Simulation summary

When N2H4* on Mo(110) with C5H5 preadsorbed at 1.7 nm⁻² (surface cell area 1.75 nm²) is calculated with RPBE//rev-vdW-DF2 (remark: the same calculation in rev-vdW-DF2 missed its lab check on clean surfaces; the clean surface's cell may differ in width), the change in adsorption energy from the clean surface (positive if weaker) is 0.43 eV.
We ran rev-vdW-DF2 on Ru(acac)3 on the Si-covered Ru(0001) surface (Si coverage 15.7 nm⁻²) (1.59 nm² cell, acac: acetylacetonate) (remark: this method missed its lab check on clean surfaces; the search may have missed a lower arrangement of the layer; it binds differently on the clean surface) and found that its change in adsorption energy from the clean surface (positive if weaker) is 2.15 eV.